Simulation summary

With r2SCAN, we obtain for a nanosheet of hafnium ditelluride (HfTe2) in P-3m1 (N = 4 layers) an electronic DOS in a window of about ±0.2 eV centered on the Fermi energy of 0.218 states/eV per atom.
With PBEsol, we obtain for the (11-20) facet of ordered Hf0.5Zr0.5N in P-6m2 (d_slab = 7.9 Å) an electronic DOS in a window of about ±0.2 eV centered on the Fermi energy of 0.544 states/eV per atom.
Calculations on Ni2CoFe in P4mm with LDA yield an electronic DOS in a window of about ±0.2 eV centered on the Fermi energy of 1.072 states/eV per atom, a mean carrier speed at the Fermi energy of 2.689 10⁵ m/s, a spin polarisation in the vicinity of the Fermi level of -57.60 % and a highest spin moment of any atom of 2.396 μ_B.
With PBE, we obtain for MnFe2CoNi2 in P2/m an electronic DOS in a window of about ±0.2 eV centered on the Fermi energy of 0.704 states/eV per atom, a spin polarisation in the vicinity of the Fermi level of -42.71 % and a highest spin moment of any atom of 3.098 μ_B.
Calculations on the (11-20) facet of hcp yttrium (d_slab = 7.2 Å) with PBEsol yield an electronic DOS in a window of about ±0.2 eV centered on the Fermi energy of 1.863 states/eV per atom.
Calculations on the (111) facet of L12 PtFe3 (d_slab = 8.5 Å) with PBEsol yield an electronic DOS in a window of about ±0.2 eV centered on the Fermi energy of 1.260 states/eV per atom, a spin polarisation in the vicinity of the Fermi level of -58.30 % and a highest spin moment of any atom of 2.782 μ_B.
Calculations on a slab model of the (010) surface of iron diantimonide (FeSb2) (~10 Å thick, outermost Sb replaced by P) with PBE yield an electronic DOS in a window of about ±0.2 eV centered on the Fermi energy of 0.645 states/eV per atom, a spin polarisation in the vicinity of the Fermi level of -21.29 % and a highest spin moment of any atom of 1.003 μ_B.
Calculations on the (010) facet of ordered BaGe0.5Si0.5 in Amm2 (d_slab = 7.5 Å) with PBEsol yield an electronic DOS in a window of about ±0.2 eV centered on the Fermi energy of 0.876 states/eV per atom.
Calculations on the (100) facet of MoTi in Cmmm (d_slab = 9.5 Å) with PBE yield an electronic DOS in a window of about ±0.2 eV centered on the Fermi energy of 1.339 states/eV per atom.
With r2SCAN, we obtain for h-zirconium ruthenium phosphide an electronic DOS in a window of about ±0.2 eV centered on the Fermi energy of 0.581 states/eV per atom.
With SCAN, we obtain for the (001) facet of cubic titanium carbide (d_slab = 12.9 Å) an electronic DOS in a window of about ±0.2 eV centered on the Fermi energy of 0.129 states/eV per atom.
Calculations on In3NAs2 in P3m1 with PBEsol yield an electronic DOS in a window of about ±0.2 eV centered on the Fermi energy of 0.132 states/eV per atom.
Calculations on the (11-20) facet of HfTiCN in R3m (d_slab = 6.3 Å) with PBEsol (remark: doubtful) yield an electronic DOS in a window of about ±0.2 eV centered on the Fermi energy of 0.441 states/eV per atom.
Calculations on a sheet of 2H-VS2 in P63/mmc (4 layers) with LDA (VWN) yield an electronic DOS in a window of about ±0.2 eV centered on the Fermi energy of 0.980 states/eV per atom and a highest spin moment of any atom of 0.000 μ_B.
Calculations on the (11-20) facet of iron palladium (FePd) in R-3m (d_slab = 9.5 Å) with PBEsol yield an electronic DOS in a window of about ±0.2 eV centered on the Fermi energy of 0.915 states/eV per atom, a spin polarisation in the vicinity of the Fermi level of -64.71 % and a highest spin moment of any atom of 3.052 μ_B.
Calculations on the (100) surface of Ni3Fe in I4/mmm (3.5 Å film) with PBEsol yield an electronic DOS in a window of about ±0.2 eV centered on the Fermi energy of 1.196 states/eV per atom, a spin polarisation in the vicinity of the Fermi level of -67.81 % and a highest spin moment of any atom of 2.958 μ_B.
Calculations on a slab model of the (001) surface of nickel diphosphide (NiP2) (~14 Å thick, outermost P replaced by S) with r2SCAN yield an electronic DOS in a window of about ±0.2 eV centered on the Fermi energy of 0.348 states/eV per atom.
With revPBE, we obtain for the (11-20) facet of δ-tungsten mononitride in P-6m2 (d_slab = 4.3 Å) an electronic DOS in a window of about ±0.2 eV centered on the Fermi energy of 0.679 states/eV per atom.
With LDA, we obtain for the (110) facet of TiCo in Pm-3m (d_slab = 6.2 Å) (remark: doubtful) an electronic DOS in a window of about ±0.2 eV centered on the Fermi energy of 0.760 states/eV per atom.
Calculations on a (0001) film of Ru (about 9 Å thick, with Rh for the outermost Ru) with r2SCAN yield an electronic DOS in a window of about ±0.2 eV centered on the Fermi energy of 1.198 states/eV per atom.
With PBEsol, we obtain for Cu2AgNi in I-4m2 an electronic DOS in a window of about ±0.2 eV centered on the Fermi energy of 0.478 states/eV per atom, a mean carrier speed at the Fermi energy of 5.770 10⁵ m/s, a G_VRH of 50.15 GPa, a polycrystalline Young's modulus (Hill) of 136.7 GPa, a single-crystal elastic constant C11 of 194.1 GPa and a single-crystal elastic constant C12 of 153.8 GPa.
Calculations on the (010) facet of C54 titanium digermanide (d_slab = 13.0 Å) with PBE yield an electronic DOS in a window of about ±0.2 eV centered on the Fermi energy of 0.485 states/eV per atom.
With RPBE, we obtain for the (010) surface of TaNbWC3 in Imm2 (8.9 Å film) an electronic DOS in a window of about ±0.2 eV centered on the Fermi energy of 0.618 states/eV per atom.
Calculations on Zr2SiGe in P21/m with rev-vdW-DF2 yield an electronic DOS in a window of about ±0.2 eV centered on the Fermi energy of 0.261 states/eV per atom.
Calculations on the (100) facet of MnP-type nickel germanide (d_slab = 10.6 Å) with PBE yield an electronic DOS in a window of about ±0.2 eV centered on the Fermi energy of 0.440 states/eV per atom.
Calculations on the (100) facet of Al4CuRu in I422 (d_slab = 9.0 Å) with vdW-DF-C09 yield an electronic DOS in a window of about ±0.2 eV centered on the Fermi energy of 0.565 states/eV per atom.
With r2SCAN, we obtain for Zr2HfN3 in Immm an electronic DOS in a window of about ±0.2 eV centered on the Fermi energy of 0.311 states/eV per atom.
Calculations on NbTa2C3 in I4/mmm with LDA yield an electronic DOS in a window of about ±0.2 eV centered on the Fermi energy of 0.288 states/eV per atom.
Calculations on the (010) facet of W2TaTi in Cmm2 (d_slab = 6.8 Å) with r2SCAN yield an electronic DOS in a window of about ±0.2 eV centered on the Fermi energy of 1.169 states/eV per atom.
With PBEsol, we obtain for the (110) surface of CoNiSe4 in P2/m (11.6 Å film) an electronic DOS in a window of about ±0.2 eV centered on the Fermi energy of 0.699 states/eV per atom.
Calculations on the (11-20) surface of WC-type NbN in P-6m2 (8.8 Å film) with r2SCAN yield an electronic DOS in a window of about ±0.2 eV centered on the Fermi energy of 0.519 states/eV per atom.
Calculations on the (010) surface of TiPtSi2 in Pmc21 (18.7 Å film) with PBE yield an electronic DOS in a window of about ±0.2 eV centered on the Fermi energy of 0.554 states/eV per atom.